According to r2SCAN+rVV10, PtOF2 [Pca21] has an effective mass of holes in the a direction of 7.1 m0, a hole effective mass along the c axis of 9.8 m0 and a mh* (∥ b) of 23 m0. At the r2SCAN+U level, CaNiSbO(PO4)2 [Pnma] shows a mh* (∥ b) of 0.50 m0. At the r²SCAN level, BaPdWO6 [P312] shows a hole effective mass in the ab plane of 1.4 m0 and a hole effective mass along the c axis of 3.4 m0. At the r²SCAN level, KPdAlF6 [P312] shows a hole effective mass in the ab plane of 28 m0. According to r2SCAN+rVV10, C6H6KNaO7 [P-1] has a hole mass 2° off [111] of 1.2 m0, a hole eff. mass (17° from bc-plane normal) of 26 m0 and a hole mass 9° off [01−1] of 50 m0. At the r²SCAN level, rhodium(III) oxide hydroxide [Pmn21] shows a mh* (∥ b) of 1.6 m0, a hole effective mass along the c axis of 3.4 m0 and an effective mass of holes in the a direction of 3.9 m0. At the r2SCAN+U level, V3O5F [Pm] shows a hole eff. mass (13° from a) of 2.2 m0, a mh* (∥ b) of 4.0 m0 and an effective hole mass along a direction tilted 13° from the normal to the a–b plane of 5.0 m0. At the r2SCAN+U level, HgCoPu2O8 [Cmmm] shows an effective mass of holes in the a direction of 3.8 m0 and a hole effective mass along the c axis of 4.0 m0. According to r2SCAN+rVV10, Tl2PbBr2F2 [I4/mmm] has a hole effective mass in the ab plane of 0.44 m0. According to r2SCAN+rVV10, MgZn2Te3 [Cc] has an effective hole mass along a direction tilted 4° from the normal to the a–b plane of 0.48 m0, a mh* (∥ b) of 0.71 m0 and a hole eff. mass (4° from a) of 0.76 m0. At the r2SCAN+rVV10 level, Ag2CuHgCl6 [P1] shows a hole mass 11° off [101] of 2.7 m0, a hole effective mass along b* of 13 m0 and a hole mass 9° off [10−1] of 17 m0. At the r²SCAN level, Eu2GeB2O8 [Pbcn] shows an effective mass of holes in the a direction of 2.7 m0, a mh* (∥ b) of 5.1 m0 and a hole effective mass along the c axis of 5.4 m0.